First-principles data

Within r2SCAN+rVV10, non-crystalline Si-Al-Mg-B-O-N (cation ratio Si:Al:Mg:B = 61:15:13:11, N/(N+O) = 0.61) (remark: a learned potential made the glass) is found to have a vL of 8.50 km s⁻¹ and a S-wave velocity of 4.86 km s⁻¹. Within r2SCAN+rVV10, 52.2B2O3·21.7Li2O·26.1SiO2 glass (remark: a learned potential made the glass) is found to have a vL of 5.37 km s⁻¹ and a S-wave velocity of 3.06 km s⁻¹. amorphous Al32B31Si25Zr12 oxide was studied in r2SCAN+rVV10 (remark: a learned potential made the glass), where its vL equals 5.71 km s⁻¹ and its S-wave velocity equals 3.28 km s⁻¹. 75.3SiO2·17.6B2O3·7.1GeO2 glass was studied in r2SCAN+rVV10 (remark: a learned potential made the glass; the cells have voids), where its vL equals 5.22 km s⁻¹ and its S-wave velocity equals 3.03 km s⁻¹. 82.4SiO2·17.6B2O3 glass was studied in r2SCAN+rVV10 (remark: a learned potential made the glass), where its vL equals 5.26 km s⁻¹ and its S-wave velocity equals 3.19 km s⁻¹. Si0.51B0.49O1.149N0.404 glass was studied in r2SCAN+rVV10 (remark: a learned potential made the glass), where its vL equals 6.02 km s⁻¹ and its S-wave velocity equals 3.45 km s⁻¹. Si0.79B0.21O1.175N0.48 glass was studied in r2SCAN+rVV10 (remark: a learned potential made the glass), where its vL equals 6.90 km s⁻¹ and its S-wave velocity equals 4.05 km s⁻¹. Si0.68B0.17Al0.09Ba0.06O1.294N0.344 glass was studied in r2SCAN+rVV10 (remark: a learned potential made the glass), where its vL equals 5.96 km s⁻¹ and its S-wave velocity equals 3.44 km s⁻¹. Si0.58Al0.15B0.14Sr0.13O0.936N0.526 glass was studied in r2SCAN+rVV10 (remark: a learned potential made the glass), where its vL equals 6.97 km s⁻¹ and its S-wave velocity equals 3.94 km s⁻¹. 82.4SiO2·8.8B2O3·8.8Y2O3 glass was studied in r2SCAN+rVV10 (remark: a learned potential made the glass), where its vL equals 5.24 km s⁻¹ and its S-wave velocity equals 3.04 km s⁻¹. Within r2SCAN+rVV10, Al0.49B0.39Si0.12O0.863N0.465 glass (remark: a learned potential made the glass) is found to have a vL of 8.32 km s⁻¹ and a S-wave velocity of 4.59 km s⁻¹. Within r2SCAN+rVV10, 85.7SiO2·14.3B2O3 glass (remark: a learned potential made the glass; the cells have voids) is found to have a vL of 5.34 km s⁻¹ and a S-wave velocity of 3.17 km s⁻¹.